Computed values

| Crystal | Symmetry | Method | In-site Vzz [×10²¹ V/m²] | In-site field-gradient asymmetry parameter | Absolute value of eQV_zz/h at the indium nucleus [MHz] | Highest nuclear quadrupole resonance frequency of indium [MHz] | Sn-site Vzz [×10²¹ V/m²] | Sn-site field-gradient asymmetry parameter |
|---|---|---|---|---|---|---|---|---|
| orthorhombic Ce3Pt3In2Sn | Amm2, orthorhombic | DFT-r2SCAN | 4.01 | 0.48 | 74.9 | 12.2 | 9.44 | 0.56 |